Computed values

PET-OMat-S+D3(BJ) (machine-learned potential) gives Ga-site Mn in chalcopyrite CuGaTe2 (1/10 substitution) a substitution energy of 0.5 eV. HSE predicts that O-site Se (site 4 of 8) in monoclinic HfNb2TiO8 (Pm, monoclinic) (1/16 substitution) (remark: doubtful: it includes the strain energy of another functional's geometry) has a substitution energy of 3.4 eV.